Calculated properties

At the PBE0-D3(BJ) level, the gas-phase reaction As(NHMe)3 → As(NHMe)2 + NHMe shows a d(As-N) to the leaving ligand in the reactant of 1.857 angstrom, a total Wiberg-Mayer bond order to the dissociating ligand of 0.87, a relaxed force constant (1/compliance constant) of the scissile bond of 292 N/m, a net Bader charge on the leaving group in the reactant of -0.48 e and a De (frozen fragment geometries) of 298 kJ mol⁻¹.
According to PBE0-D3(BJ), the gas-phase reaction AsH2(NMe2) → AsH2 + NMe2 has a d(As-N) to the leaving ligand in the reactant of 1.851 angstrom, a total Wiberg-Mayer bond order to the dissociating ligand of 0.93, a relaxed force constant (1/compliance constant) of the scissile bond of 291 N/m, a net Bader charge on the leaving group in the reactant of -0.46 e and a De (frozen fragment geometries) of 233 kJ mol⁻¹.
According to PBE0-D3(BJ), the gas-phase reaction AsH2(NEt2) → AsH2 + NEt2 has a d(As-N) to the leaving ligand in the reactant of 1.851 angstrom, a total Wiberg-Mayer bond order to the dissociating ligand of 0.93, a relaxed force constant (1/compliance constant) of the scissile bond of 286 N/m, a net Bader charge on the leaving group in the reactant of -0.46 e and a De (frozen fragment geometries) of 238 kJ mol⁻¹.
At the PBE0-D3(BJ) level, the gas-phase reaction AsCl2(NHMe) → AsCl2 + NHMe shows a d(As-N) to the leaving ligand in the reactant of 1.802 angstrom, a total Wiberg-Mayer bond order to the dissociating ligand of 1.02, a relaxed force constant (1/compliance constant) of the scissile bond of 325 N/m, a net Bader charge on the leaving group in the reactant of -0.42 e and a De (frozen fragment geometries) of 285 kJ mol⁻¹.